a-InGaZnO<sub>4</sub> (6.9 OH/nm²), surface Ga atom (bonded to 4 O, and to O of the adsorbate; 1.1 Å below the adsorbate-free surface's top heavy atom) beside the adsorbed product of the step O-WF5* + H2O → O-WF4(OH)* + HF (earlier: WF6 binds at O-H and loses F as HF), coverage 0.86 × 10¹⁴ cm⁻²; PBEsol ΔSCF on r2SCAN+rVV10 geometries (remark: its lab check passed, but had no case like this; one small patch, and a learned potential made the glass; the surface is metastable, as it has a lower form; its calibration, in a metal, may not carry over; the product may have lower forms); core-level Ga 2p3/2 binding energy (from the vacuum level of the adsorbate-free surface, calibrated to one measured line): 1122.09 eV
pristine GaN(10-10), surface Ga atom (bonded to 3 N, and to Cl of the adsorbate; level with the adsorbate-free surface's top heavy atom) beside reacted MoO2Cl2 (split into ClMoO2 (on Ga and N) and Cl (on Ga)), coverage 1.01 × 10¹⁴ cm⁻²; HSE06 ΔSCF on r2SCAN+rVV10 geometries (remark: its lab check passed, but had no case like this; its calibration, in a metal, may not carry over; other products may be lower); core-level Ga 2p3/2 binding energy (from the vacuum level of the adsorbate-free surface, calibrated to one measured line): 1122.52 eV
α-cristobalite SiO2(101) with 4.9 single silanols per nm², Ga atom (in C2H6GaO3; bonded to 2 C, and to 2 O of the surface) of the adsorbed product of the step O-GaMe2* + O3 → O-GaMe(CH2-OOOH)* (earlier: GaMe3 binds at O-H and loses Me as CH4), coverage 0.61 per nm²; r2SCAN ΔSCF on r2SCAN+rVV10 geometries (remark: its lab check passed, but had no case like this; its calibration, in a metal, may not carry over; the product may have lower forms); core-level Ga 2p3/2 binding energy (from the vacuum level of the adsorbate-free surface, calibrated to one measured line): 1123.34 eV
bare RuAl(110), Ga atom (bonded to 3 C, and to 2 Ru and Al of the surface) of intact adsorbed GaMe3, coverage 1.00 per nm²; RPBE ΔSCF on r2SCAN+rVV10 geometries (remark: its lab check passed, but had no case like this; its calibration, in a metal, may not carry over; at best metastable, as a reacted form is lower); core-level Ga 2p3/2 binding energy (from the Fermi level, calibrated to one measured line): 1116.16 eV
Ir(111), with a quarter layer of O in fcc hollows (2×2), Ga atom (in C2H5Ga; bonded to C, and to O and 2 Ir of the surface) of reacted GaEt3 (split into C2H5Ga (on Ir and O), C2H5 (on O) and C2H5 (on Ir)), coverage 0.98 per nm²; RPBE ΔSCF on r2SCAN+rVV10 geometries (remark: its lab check passed, but had no case like this; its calibration, in a metal, may not carry over; other products may be lower); core-level Ga 2p3/2 binding energy (from the Fermi level, calibrated to one measured line): 1116.09 eV
pristine GaAs(110), surface Ga atom (bonded to 3 As, and to C of the adsorbate; 0.1 Å below the adsorbate-free surface's top heavy atom) beside reacted InMe3 (split into C2H6In (on As) and CH3 (on Ga)), coverage 0.74 × 10¹⁴ cm⁻²; r2SCAN ΔSCF on r2SCAN+rVV10 geometries (remark: its lab check passed, but had no case like this; its calibration, in a metal, may not carry over; other products may be lower); core-level Ga 2p3/2 binding energy (from the vacuum level of the adsorbate-free surface, calibrated to one measured line): 1121.40 eV
chlorine-passivated Si(100)-2×1 surface with a single Cl on every dimer atom, Ga atom (in C4H10Ga; bonded to 2 C, and to Cl of the surface) of reacted GaEt3 (split into C4H10ClGa (with Cl from the slab, with no bond to the surface) and C2H5 (on Si)), coverage 0.85 × 10¹⁴ cm⁻²; HSE06 ΔSCF on r2SCAN+rVV10 geometries (remark: its lab check passed, but had no case like this; its calibration, in a metal, may not carry over; other products may be lower); core-level Ga 2p3/2 binding energy (from the vacuum level of the adsorbate-free surface, calibrated to one measured line): 1122.68 eV
fully oxygen-covered TiN(111), with the O adatoms extending the N sublattice and a third of them carrying H, Ga atom (bonded to 3 C, and to O of the surface) of intact adsorbed GaMe3, coverage 1.08 × 10¹⁴ cm⁻²; r2SCAN ΔSCF on r2SCAN+rVV10 geometries (remark: its lab check passed, but had no case like this; an idealized termination; its calibration, in a metal, may not carry over; the hole is probably overscreened in this small cell); core-level Ga 2p3/2 binding energy (from the Fermi level, calibrated to one measured line): 1116.80 eV
bare Rh(111) surface, Ga atom (in C2H5Ga; bonded to C, and to 3 Rh of the surface) of reacted GaEt3 (split into C2H5Ga (on Rh) and 2 × C2H5 (on Rh)), coverage 1.01 × 10¹⁴ cm⁻²; PBEsol ΔSCF on r2SCAN+rVV10 geometries (remark: its lab check passed, but had no case like this; its calibration, in a metal, may not carry over; other products may be lower); core-level Ga 2p3/2 binding energy (from the Fermi level, calibrated to one measured line): 1116.06 eV
amorphous Al2O3 with 7.2 F per nm², Ga atom (bonded to 3 C, and to O of the surface) of intact adsorbed GaMe3, coverage 0.90 per nm²; PBEsol ΔSCF on r2SCAN+rVV10 geometries (remark: its lab check passed, but had no case like this; one small patch, and a learned potential made the glass; the surface is metastable, as it has a lower form; its calibration, in a metal, may not carry over; at best metastable, as a reacted form is lower; a bond of the surface opens); core-level Ga 2p3/2 binding energy (from the vacuum level of the adsorbate-free surface, calibrated to one measured line): 1123.87 eV
fluorinated β-Ga2O3(010), with 2.9 terminal F and 8.7 bridging F per nm², surface Ga atom (bonded to 5 O and F; 2.9 Å below the surface's top heavy atom; one of 4 alike); r2SCAN ΔSCF on r2SCAN+rVV10 geometries (remark: its lab check passed, but had no case like this; the surface is metastable, as it has a lower form; its calibration, in a metal, may not carry over); core-level Ga 2p3/2 binding energy (from the vacuum level, calibrated to one measured line): 1124.67 eV
bare Ru(0001) surface, Ga atom (bonded to 3 C, and to 3 Ru of the surface) of intact adsorbed GaMe3, coverage 0.99 × 10¹⁴ cm⁻²; r2SCAN ΔSCF on r2SCAN+rVV10 geometries (remark: its lab check passed, but had no case like this; its calibration, in a metal, may not carry over; at best metastable, as a reacted form is lower); core-level Ga 2p3/2 binding energy (from the Fermi level, calibrated to one measured line): 1116.20 eV